(001) intermetallic Co3PtNi2 surface [I41/amd], 21.0 Å film; DFT (PBEsol); near-Fermi-level density of states (DOS, window half-width ≈ 0.2 eV): 1.203 states/eV per atom; spin polarization near the Fermi level: -71.86 %; largest on-site spin moment: 1.964 μ_B